monoclinic ordered Cs1.5Rb0.5AgP (space group Pm, No. 6) by HSE06 => calculated band gap 1.60 eV
tetragonal ZnMgGeSe4 (space group I-4, No. 82), cell parameters taken from ZnCdGeSe4 by r²SCAN+D3(BJ)-ATM => calculated band gap 2.33 eV